{"compound": "a rearranged form of fluorinated monoclinic ZrO2(-111), with F, after replacing 3.0 O per nm² by 2 F each", "system": "1.33 nm² cell", "method": "r2SCAN+rVV10", "remark": "a rebuilt layer, which a real surface needn't reach", "vacuum-level shift ΔE_vac from the unmodified surface, with the slab-interior potential as reference [eV]": -0.24}
{"compound": "cleavage of adsorbed TaNF into adsorbed TaF and one N adatom on the N-terminated (10-11) face of epsilon-TaN", "method": "harmonic transition-state theory on optB88-vdW//rev-vdW-DF2", "remark": "the same calculation in rev-vdW-DF2 missed its lab check on barriers; the saddle has no imaginary mode on a rigid slab", "log10(k1/s⁻¹), forward step, T = 200 °C": -0.8, "log10(k1/s⁻¹), forward step, T = 300 °C": 1.6, "log10(k1/s⁻¹), forward step, T = 400 °C": 3.3, "log₁₀(k_−1/s⁻¹), reverse step, per site with θ = 1 for each reacting adsorbate, T = 300 °C": 8.9}
{"compound": "amorphous HfO2 with 6.7 OH groups/nm²", "system": "Cl atom (bonded to B; accepting an H bond from O; one of 2 alike) of intact adsorbed BCl3, 0.84 nm⁻² coverage", "method": "r2SCAN ΔSCF on r2SCAN+rVV10 geometries", "remark": "not checked against measurements; one small patch, and a learned potential made the glass; a bond of the surface opens", "ΔBE(Cl 2p3/2) vs. Cl bonded to B in BCl3(g) [eV]": -2.91, "ΔBE_initial(Cl 2p3/2) vs. Cl bonded to B in BCl3(g) [eV]": -1.65, "Cl 2p3/2 core-level shift minus its initial-state part, relative to Cl bonded to B in gas-phase BCl3 [eV]": -1.26}
{"compound": "O_i in a-In-Ga-O (In:Ga = 1:5)", "system": "site whose q = 0 relaxed structure is a peroxide, Ga–O distances 1.91 and 2.07 Å to one O and 1.98 and 2.29 Å to its partner, n-type limit with EF at the CBM, ½O2 reservoir", "method": "DD-PBE0", "remark": "a learned potential made the glass; not checked against measurements, and a related check on crystals missed; a single hole may be bound too weakly; one site in one model", "defect formation energy E^f[X^q] for q = -1 [eV]": -0.16}
{"compound": "SiO2-capped Si0.75Ge0.25(001) pseudomorphically strained to silicon", "system": "Si atom (bonded to 3 Si at 2.36 to 2.38 Å and 1 Ge at 2.38 Å; 2.6 Å from the defect's centre; 3.2 Å into the Si0.75Ge0.25 from the interface) at interstitial H (charge -1; 3.4 Å into the Si0.75Ge0.25 from the interface) in a stack", "method": "HSE06 ΔSCF", "remark": "atoms' shifts narrowly missed their lab check; one small model of the interface; the alloy is an ordered stand-in; the frozen core made Si's shifts 12% too large in test molecules", "Si 2p BE shift (reference: mean line position inside defect-free Si0.75Ge0.25) [eV]": -0.39}
{"compound": "adsorbate-free Co (0001) facet", "system": "C atom (bonded to H and 2 C; one of 3 alike) of intact adsorbed benzene, 1.19 nm⁻² coverage", "method": "r2SCAN ΔSCF on r2SCAN+rVV10 geometries", "remark": "its lab check passed, but had no case like this", "C 1s binding energy (referenced to the Fermi level, calibrated to one measured line) [eV]": 284.65}
{"compound": "the reaction C2H5* → C2H4* + H* on Si-terminated IrSi(011) (axes b < a < c)", "method": "rev-vdW-DF2", "remark": "not checked against measurements", "ΔrE for separately adsorbed species [eV]": 0.46}
{"compound": "free pair of neutral cobalt and hafnium atoms", "system": "pair energy minus the sum of the isolated-atom energies, lowest state found", "method": "scalar-relativistic Hartree-Fock", "remark": "not checked against measurements", "pair interaction energy at an interatomic distance of 0.7 Å [eV]": 682.5, "pair interaction energy at an interatomic distance of 0.8 Å [eV]": 377.5, "pair interaction energy at an interatomic distance of 0.9 Å [eV]": 216.4}
{"compound": "gas-phase reaction SnMe4 + H2O → SnMe3(OH) + CH4", "method": "transition-state theory on CCSD(T)//PBE0-D3(BJ)", "remark": "not checked against measurements; the barrier from the reactants' complex may be much higher", "log10 of the effective first-order rate constant in s⁻¹ for 100 Pa of coreactant at 200 °C": -13.3, "log10 of the effective first-order rate constant in s⁻¹ for 100 Pa of coreactant at 300 °C": -10.3, "log10 of the effective first-order rate constant in s⁻¹ for 100 Pa of coreactant at 400 °C": -8.2}
{"compound": "*SiClI3 → *SiClI2 + *I on C54-TiSi2(111) (Si-terminated)", "method": "optB88-vdW//rev-vdW-DF2", "remark": "the same calculation in rev-vdW-DF2 missed its lab check", "activation barrier relative to the adsorbed reactant [eV]": 0.15, "ETS − E(gas-phase reactant) [eV]": -0.66}
{"compound": "As2Se3", "space_group": "C2/m", "system": "interstitial P", "method": "DD-RSH-CAM", "remark": "this charge state isn't settled", "closest phosphorus–selenium distance, charge state +5 [angstrom]": 2.18, "closest phosphorus–selenium distance, charge state +3 [angstrom]": 2.25, "closest phosphorus–selenium distance, charge state -1 [angstrom]": 2.18}
{"compound": "an O vacancy in amorphous In-Ga-Zn oxide (In:Ga:Zn = 5:1:6)", "system": "mean over sites", "method": "hybrid DFT (HSE06)", "remark": "a learned potential made the glass; not checked against measurements; the RPA puts such levels lower in energy; leaves out sites that trap nothing, so probably too deep for the whole film; some of its traps are shallow in r2SCAN, and may ionise in a larger cell", "trap depth Ec − Et (0/+2) [eV]": -0.22, "CTL (+2/0) depth from the CBM, including any downhill hop at each charge [eV]": -0.42, "thermodynamic +2/0 transition level measured down from the CBM, both charges on a single site [eV]": -0.11}